Computed values

According to r2SCAN, ScYSi3 (space group Cmcm, orthorhombic) has a V/N of 19 Å^3/atom.
At the rev-vdW-DF2 level, Ti2NaCl6 (space group P-31m, trigonal) shows a mass per unit volume of 2.68 g/cm3 and a formation energy ΔE_cp relative to the most competing phases of 25 meV/atom.
According to r²SCAN+rVV10, Tl8K2Se5 (space group C2, monoclinic) has a rigidity modulus of 11 GPa and a Young's modulus of 27 GPa.
At the r²SCAN+U level, CoMn2F6 (space group P2/m) shows an E_f of -2.7 eV atom⁻¹.
According to r2SCAN, K2MgFeF6 (space group P4/mmm) has a mass per unit volume of 3.42 g/cm3, a formation energy ΔE_cp relative to the most competing phases of 10 meV/atom and an E_coh of 4.46 eV atom⁻¹.
According to r2SCAN, Hg6Tl2Te7 (space group P42nm, tetragonal) has a V/N of 37 Å^3/atom.
At the r²SCAN+rVV10 level, sodium iodate (space group Pc, monoclinic) shows a mass per unit volume of 4.11 g/cm3 and an E_coh of 3.17 eV atom⁻¹. In the lab, NaIO3 (Pnma) shows a density of 4.28 g/cm³.
According to r²SCAN+rVV10 with independent particles and HSE06's gap, where absorption reaches 1 per μm, thallium antimony ditelluride (space group R-3m, rhombohedral) (gap: HSE06, wavelength: 589, thickness: 500) has a photon energy at α = 1 × 10⁴ cm⁻¹ of 0.78 eV.
According to r²SCAN+rVV10, Bi2Y (space group C2/m, monoclinic) has an E_f of -0.7 eV atom⁻¹.
At the HSE06 level, Ce3N4 (space group R-3m, rhombohedral) shows a calculated electronic band gap of 2.1 eV.
At the r²SCAN+rVV10 level, LiVF3 (space group Fddd) shows a mass per unit volume of 3.36 g/cm3, a formation energy ΔE_cp relative to the most competing phases of 41 meV/atom and an E_coh of 4.92 eV atom⁻¹.
According to r²SCAN+U, Sr2FeSiO6 (space group Fm-3m) has a mass per unit volume of 5.37 g/cm3.
At the r²SCAN+rVV10 level, InLu3Se6 (space group Pm, monoclinic) shows a mass per unit volume of 7.61 g/cm3 and an E_coh of 4.95 eV atom⁻¹.
According to r2SCAN, strontium carbonate (space group P212121, orthorhombic) has a mass per unit volume of 3.48 g/cm3, a formation energy ΔE_cp relative to the most competing phases of 50 meV/atom and an E_coh of 6.00 eV atom⁻¹. As measured, SrCO3 (orthorhombic, Pnma) has a density of 3.785 g/cm³.
At the r²SCAN+rVV10 level, cubic trilithium bismuthide shows a mass per unit volume of 5.13 g/cm3, a formation energy ΔE_cp relative to the most competing phases of -73 meV/atom and an E_coh of 2.47 eV atom⁻¹. In the lab, it shows a density of 5.03 g/cm³ (cubic, X-ray).
According to r²SCAN+U, Al4Mn3CaO12 (space group Im-3, cubic) has an E_f of -2.8 eV atom⁻¹.
At the r2SCAN level, Os2Yb (space group P63/mmc, hexagonal) shows a bulk modulus K of 217 GPa.
According to r2SCAN, Fe5Sr2O10 (space group P1, triclinic) has an E_f of -2.0 eV atom⁻¹.
According to r2SCAN, Cr2TeS2 (space group P-1) has a V/N of 20 Å^3/atom.
According to r2SCAN, PdV6Si (space group Pm-3, cubic) has a mass per unit volume of 6.89 g/cm3, an E_coh of 4.90 eV atom⁻¹ and a D(E_F) of 1.22 per eV per atom.
At the r²SCAN+U level, SrV4O9 (space group P4/n) shows an E_f of -2.7 eV atom⁻¹.
According to r2SCAN, Ru5CoZr2B2 (space group P4/mbm, tetragonal) has a net magnetic moment μ of 0.3 Bohr magnetons per atom.
At the r2SCAN level, FeCd3Se4 (space group P-4m2, tetragonal) shows a largest local moment of 3.37 μB and a spontaneous magnetization of 0.00 T.
According to HSE06, RbCaBrCl2 (space group P4mm) has a calculated electronic band gap of 6.0 eV.